First-principles data

tetragonal BiOI (P4/nmm, #129) / r2SCAN+rVV10 / specific heat capacity at constant volume cV (T = 298 K) 0.195 kJ/(kg K)
Ag2Ga2Se3S (C2, #5) / DFT-r2SCAN (remark: signs depend on the cell's orientation) / Pockels coefficient r12 3.12 pm/V / Pockels coefficient r32 -2.97 pm/V / Pockels coefficient r43 -2.96 pm/V / Pockels coefficient r61 2.76 pm/V / Pockels coefficient r63 -2.42 pm/V / Pockels coefficient r52 -2.31 pm/V
ordered Sb2Se1.5S1.5 (Pmc21, #26) / r2SCAN and r2SCAN+rVV10 / largest electro-optic tensor element rij 3.04 pm/V / maximum electro-optic figure of merit n³r 124 pm/V / highest n³r normalized by the relative permittivity in the field direction 2.72 pm/V
CaScAlSiO6 (P21/c, #14) / DFT-r2SCAN / root-mean-square displacement of Ca along one axis at 298 K 0.086 Å / root-mean-square displacement of Sc along one axis at 298 K 0.065 Å / root-mean-square displacement of Al along one axis at 298 K 0.065 Å / root-mean-square displacement of Si along one axis at 298 K 0.062 Å / root-mean-square displacement of O along one axis at 298 K 0.079 Å
BaFe2(P2O7)2 (P-1, #2) / r2SCAN+U and HSE06 / ωLO,max 1275 cm-1
Cd3Te2S (P3m1, #156) / r2SCAN and r2SCAN+rVV10 / ε∞ 7.12 / ε0 − ε∞ 3.51 / refractive index (RI) 2.67 / Δn 0.012 / sub-bandgap reflectance 0.207 / electronic polarizability αe 30.0 Å³ per formula unit
Ba2MgSi2O7 (C2/c, #15) / DFT-r2SCAN / specific heat capacity at constant volume cV (T = 298 K) 0.454 kJ/(kg K)
Zn3Te2Se (Cc, #9) / r2SCAN+rVV10 and r2SCAN / single-crystal elastic constant C11 98.9 GPa / single-crystal elastic constant C12 39.3 GPa / single-crystal elastic constant C13 32.4 GPa / single-crystal elastic constant C22 98.6 GPa / single-crystal elastic constant C23 32.7 GPa / single-crystal elastic constant C33 105 GPa
TiFeAs (P-62m, #189) / DFT-r2SCAN / vibrational Helmholtz free energy at 50 K 39 meV atom⁻¹ / vibrational Helmholtz free energy at 100 K 37 meV atom⁻¹ / vibrational Helmholtz free energy at 200 K 23 meV atom⁻¹ / vibrational Helmholtz free energy at 298 K 0.0 meV atom⁻¹ / vibrational Helmholtz free energy at 600 K -114 meV atom⁻¹ / vibrational Helmholtz free energy at 1000 K -325 meV atom⁻¹
Bi2O(SO4)2 (P-1, #2), mobile holes (h⁺) / r2SCAN with spin–orbit coupling (remark: The holes are so heavy that they may hop rather than move in bands, which the calculation assumes) / Seebeck coefficient at 300 K and a carrier concentration of 1e+18 cm⁻³ 703 μV/K / Seebeck coefficient at 300 K and a carrier concentration of 1e+19 cm⁻³ 505 μV/K / Seebeck coefficient at 300 K and a carrier concentration of 1e+20 cm⁻³ 307 μV/K / Seebeck coefficient at 300 K and a carrier concentration of 1e+21 cm⁻³ 120 μV/K
Li5Pt2H9 (I4/mcm, #140) / r2SCAN with spin–orbit coupling (remark: The undoped crystal's own electrons and holes change the coefficient by 10 μV/K or more up to 10¹⁹ per cm³ at 300 K, up to 10²⁰ at 600 K and up to 10²⁰ at 900 K, and the second set's often at heavier doping and lower temperature too. Those values, of which some even have their sign reversed, hang on the gap, and on giving electrons and holes the same relaxation time. r2SCAN usually makes a gap too narrow. HSE06 gives these bands a gap of 0.78 eV) / undoped conductivity σ divided by scattering time τ at 300 K 0.071 ×10¹⁸ per Ω m s / undoped conductivity σ divided by scattering time τ at 600 K 0.89 ×10¹⁸ per Ω m s / undoped conductivity σ divided by scattering time τ at 900 K 2.6 ×10¹⁸ per Ω m s
Ta2Co (I4/mcm) / DFT-r2SCAN / ωp (E ∥ a) 3.7 eV / ωp (E ∥ c) 3.6 eV
Na2PtS2 (Cmc21), holes / r2SCAN with spin–orbit coupling (remark: The undoped crystal's own electrons and holes change the coefficient by 10 μV/K or more up to 10¹⁸ per cm³ at 900 K, and the second set's often at heavier doping and lower temperature too. Those values hang on the gap, and on giving electrons and holes the same relaxation time. r2SCAN usually makes a gap too narrow. HSE06 gives these bands a gap of 2.26 eV) / maximum power factor divided by relaxation time at 300 K 34 ×10¹⁰ W/(m K² s) / maximum power factor divided by relaxation time at 600 K 61 ×10¹⁰ W/(m K² s) / maximum power factor divided by relaxation time at 900 K 74 ×10¹⁰ W/(m K² s)
K2C3O3N3H (Cmcm) / DFT-HSE06 / ε∞ 2.58 / refractive index (RI) 1.61 / Δn 0.288 / sub-bandgap reflectance 0.054 / electronic polarizability αe 12.2 Å³ per formula unit
SrPdIrO6 (P-31c) / DFT-r2SCAN / square root of the c-axis mean-square displacement (MSD) of Sr at 298 K 0.078 Å / root-mean-square displacement of strontium perpendicular to the c axis at 298 K 0.094 Å / square root of the c-axis mean-square displacement (MSD) of Pd at 298 K 0.083 Å / root-mean-square displacement of palladium perpendicular to the c axis at 298 K 0.062 Å / square root of the c-axis mean-square displacement (MSD) of Ir at 298 K 0.085 Å / root-mean-square displacement of iridium perpendicular to the c axis at 298 K 0.061 Å
Ba2AuP (Fm-3m) / r2SCAN+rVV10 / vibrational Helmholtz free energy at 50 K 15 meV atom⁻¹ / vibrational Helmholtz free energy at 100 K 6 meV atom⁻¹ / vibrational Helmholtz free energy at 200 K -28 meV atom⁻¹ / vibrational Helmholtz free energy at 298 K -73 meV atom⁻¹ / vibrational Helmholtz free energy at 600 K -257 meV atom⁻¹ / vibrational Helmholtz free energy at 1000 K -560 meV atom⁻¹
PdSnS (P213, #198) / DFT-r2SCAN / mean on-site force constant Φii of Pd 171 N/m / mean on-site force constant Φii of Sn 143 N/m / mean on-site force constant Φii of S 126 N/m
YCu4Al8 (I4/mmm, #139) / DFT-r2SCAN / unscreened plasma frequency 4.5 eV / rms Fermi velocity 0.69 ×10⁶ m/s / Allen–Dynes logarithmically averaged phonon energy 23 meV / α²F(ω)/ω-weighted RMS phonon energy 28 meV / λ⟨ω²⟩ 190 meV² / phonon energy ħω where cumulative λ(ω) reaches λ/2 22 meV
BiScO4 (Cmmm, #65), mobile holes (h⁺) / HSE06 with spin–orbit coupling / Seebeck coefficient at 900 K and a carrier concentration of 1e+18 cm⁻³ 723 μV/K / Seebeck coefficient at 900 K and a carrier concentration of 1e+19 cm⁻³ 525 μV/K / Seebeck coefficient at 900 K and a carrier concentration of 1e+20 cm⁻³ 330 μV/K / Seebeck coefficient at 900 K and a carrier concentration of 1e+21 cm⁻³ 162 μV/K
Na2PtTeO6 (P-31c, #163) / DFT-r2SCAN / mean on-site force constant Φii of Na 61 N/m / mean on-site force constant Φii of Pt 730 N/m / mean on-site force constant Φii of Te 661 N/m / mean on-site force constant Φii of O 237 N/m
Ca4O3F2 (C2/m, #12), at 600 kelvin / DFT-r2SCAN / phonon frequency below which 50% of the heat is carried for a grain size of 100 nm 108 cm-1 / phonon frequency below which 90% of the heat is carried for a grain size of 100 nm 241 cm-1
kesterite Cu2ZnGeS4 (I-4) / DFT-r2SCAN (remark: without LO-TO splitting) / top zone-centre optical mode 367 cm-1
Sr3MgSb2O9 (P-3m1, #164), electron transport / r2SCAN with spin–orbit coupling / Seebeck coefficient at 300 K and a carrier concentration of 1e+18 cm⁻³ -340 μV/K / Seebeck coefficient at 300 K and a carrier concentration of 1e+19 cm⁻³ -157 μV/K / Seebeck coefficient at 300 K and a carrier concentration of 1e+20 cm⁻³ -44 μV/K
Zn(N3)2 (C2, #5) / DFT-r2SCAN / strongest IR peak position 2223 cm-1 / integrated intensity of the strongest infrared absorption band 1691 km/mol / total infrared intensity 4184 km/mol / ωLO,max 2291 cm-1
As2TeSe2 (C2/m), electrons / r2SCAN with spin–orbit coupling (remark: The undoped crystal's own electrons and holes change the coefficient by 10 μV/K or more up to 10¹⁹ per cm³ at 900 K, and the second set's often at heavier doping and lower temperature too. Those values hang on the gap, and on giving electrons and holes the same relaxation time. r2SCAN usually makes a gap too narrow. HSE06 gives these bands a gap of 0.91 eV) / Seebeck coefficient at 300 K and a carrier concentration of 1e+18 cm⁻³ -404 μV/K / Seebeck coefficient at 300 K and a carrier concentration of 1e+19 cm⁻³ -211 μV/K / Seebeck coefficient at 300 K and a carrier concentration of 1e+20 cm⁻³ -66 μV/K / Seebeck coefficient at 300 K and a carrier concentration of 1e+21 cm⁻³ -40 μV/K
alpha-SmB3O6 / DFT-r2SCAN / formation energy from the elements -2.97 eV atom⁻¹
W3MoSe8 (P-6m2) / HSE06 with spin–orbit coupling / intrinsic carrier density at 600 K 3.3e+14 cm⁻³ / intrinsic carrier density at 900 K 4.8e+16 cm⁻³
garnet-type Sr3In2Ge3O12 / DFT-r2SCAN / Sr phonon band center 153 cm-1 / In phonon band center 175 cm-1 / Ge phonon band center 295 cm-1 / O phonon band center 445 cm-1
S-phase MgCuAl2 / DFT-r2SCAN / mean on-site force constant Φii of Mg 61 N/m / mean on-site force constant Φii of Cu 116 N/m / mean on-site force constant Φii of Al 106 N/m
tetragonal ZrO2 / DFT-r2SCAN / percent expansion of the a axis for 1% volume expansion 0.24 / per cent change in c-axis length for a unit-cell volume change of 1 per cent 0.51
BaBPO5 (P3121, #152) / DFT-r2SCAN / formation energy from the elements -2.91 eV atom⁻¹
PrPdP (P63/mmc, #194) / DFT-r2SCAN / volume per atom 20.6 Å^3/atom